Simulation summary

## rock-salt BaTe in Fm-3m, (110) surface, 4.9 Å film
HSEsol results
theoretical band gap: 3.05 eV

## monoclinic HfZrS$_{2}$Se$_{2}$ in #8
HSE06@PBE results
theoretical band gap: 1.28 eV

## monoclinic In$_{2}$Ge$_{2}$O$_{7}$ (110), thickness t = 16.0 Å
HSE06@PBE results
theoretical band gap: 3.18 eV
experiment: bulk In2Ge2O7 (C2/m): band gap = 4.43 eV

## ZnSeO3 in Pnma
HSE06 results
theoretical band gap: 5.11 eV

## InAs in Pa-3, (001) surface, 3.8 Å film
PBE results
theoretical band gap: 1.70 eV
experiment: bulk InAs (phase not stated): band gap = 0.36 eV (direct, approximate value)

## monoclinic iron platinum silicide (FePtSi$_{2}$) in #4, (001) surface, thickness t = 4.7 Å
HSE06 results
remark: doubtful: the step to a band edge, which was taken from another method's bands, may not hold here
theoretical band gap: 0.44 eV

## tetragonal Ru-Cu-Al compound RuCuAl$_{2}$ (110) in #123, thickness t = 8.5 Å
LDA results
theoretical band gap: 0.00 eV

## monoclinic zinc cadmium tin oxide (ZnCdSn$_{2}$O$_{6}$) in #8
HSE06@PBE results
theoretical band gap: 2.36 eV